{"formula": "hydroxylated α-Al₂O₃(0001) (15.3 bridging OH/nm²)", "case": "Zr atom (in C4H12N2Zr; bonded to 2 N, and to 3 O of the surface) of the adsorbed product of the step O-H* + O-Zr(NMe2)3* → (O)2Zr(NMe2)2* + HNMe2 (earlier: Zr(NMe2)4 binds at O-H and loses NMe2 as HNMe2), coverage 0.73 per nm²", "xc": "r²SCAN ΔSCF on r²SCAN+rVV10 geometries", "remark": "not checked against measurements; the product may have lower forms; less sure for a transition metal in a compound", "core-level Zr 3d5/2 binding-energy shift (relative to Zr bonded to 4 N in gaseous Zr(NMe2)4) [eV]": -0.32, "initial-state part of the Zr 3d5/2 shift (relative to Zr bonded to 4 N in gaseous Zr(NMe2)4) [eV]": 0.12, "final-state (screening) part of the Zr 3d5/2 shift (relative to Zr bonded to 4 N in gaseous Zr(NMe2)4) [eV]": -0.44}
{"formula": "hydroxyl-covered monoclinic ZrO₂(1̄11) with a bridging OH density of 4.5 × 10¹⁴ cm⁻²", "case": "surface Zr atom (bonded to 7 O; 1.6 Å below the adsorbate-free surface's top heavy atom) beside reacted H2O2 (split into HO2 (on Zr) and H (on O)), coverage 0.75 per nm²", "xc": "HSE06 ΔSCF on r²SCAN+rVV10 geometries", "remark": "its lab check passed, but had no case like this; other products may be lower; less sure for a transition metal in a compound", "Zr 3d5/2 CLS relative to the substrate component [eV]": -0.20}
{"formula": "silanol-terminated SiO₂ (α-cristobalite, (101) face) with 4.9 single ≡Si–OH sites per nm²", "case": "Zr atom (in C7H11NZr; bonded to N and 5 C, and to 2 O of the surface) of the adsorbed product of the step O-Zr(C5H5)(NMe2)2* + H → O-Zr(C5H5)(NMe2)* + HNMe2 (earlier: ZrCp(NMe2)3 binds at O-H and loses NMe2 as HNMe2), coverage 0.61 per nm²", "xc": "HSE06 ΔSCF on r²SCAN+rVV10 geometries", "remark": "not checked against measurements; the product may have lower forms; about the mean of a spin-split line; less sure for a transition metal in a compound", "core-level Zr 3d5/2 binding-energy shift (relative to Zr bonded to 3 N and 5 C in gaseous ZrCp(NMe2)3) [eV]": 0.08}
{"formula": "bare TiN(100)", "case": "Zr atom (bonded to 3 N and 5 C, and to N of the surface) of intact adsorbed ZrCp(NMe2)3, coverage 0.86 per nm²", "xc": "RPBE ΔSCF on r²SCAN+rVV10 geometries", "remark": "not checked against measurements; less sure for a transition metal in a compound", "core-level Zr 3d5/2 binding-energy shift (relative to Zr bonded to 3 N and 5 C in gaseous ZrCp(NMe2)3, after adding the adsorbate-free surface's work function) [eV]": -1.91}
{"formula": "hydroxylated monoclinic HfO₂(1̄11) surface (2.3 terminal OH/nm², 2.3 bridging OH/nm²)", "case": "Zr atom (bonded to 4 Cl, and to 2 O of the surface) of intact adsorbed ZrCl4, coverage 0.76 per nm²", "xc": "r²SCAN ΔSCF on r²SCAN+rVV10 geometries", "remark": "not checked against measurements; at best metastable, as a reacted form is lower; a bond of the surface opens; less sure for a transition metal in a compound", "Zr 3d5/2 core-level shift with respect to Zr bound to 4 Cl atoms in gaseous ZrCl₄ [eV]": -1.97, "initial-state component of the Zr 3d5/2 binding energy shift with respect to Zr coordinated by 4 Cl atoms in gaseous ZrCl₄ [eV]": -0.64, "electronic relaxation part of the zirconium 3d5/2 XPS shift, referenced to Zr attached to 4 Cl in ZrCl₄ vapour [eV]": -1.33}
{"formula": "Si(100)-(2×1) with every dimer capped by one OH and one H, the OH groups aligned on one side of the row", "case": "Zr atom (bonded to 4 Cl, and to 2 O of the surface) of intact adsorbed ZrCl4, coverage 0.85 per nm²", "xc": "HSE06 ΔSCF on r²SCAN+rVV10 geometries", "remark": "not checked against measurements; less sure, as electrons probably drifted into a level that the hole pulls down; less sure for a transition metal in a compound", "Zr 3d5/2 core-level shift with respect to Zr bound to 4 Cl atoms in gaseous ZrCl₄ [eV]": -2.63}